Calculated properties

Within PBE0-D3(BJ)/SMD//B3LYP-D4 with no outer waters, the aqueous conversion of [Cu(C2O4)(H2O)]⁻ (distorted T-shaped, singlet, ligand bound by 2 carboxyl O) to [Cu(C2O4)(H2O)2]⁻ (tetrahedral, singlet, ligand bound by 2 carboxyl O) (balanced by liquid water; ligand, in any protonation state: oxalate) (remark: not checked against measurements) is found to have a standard ΔG at 25 °C of 15.4 kJ/mol.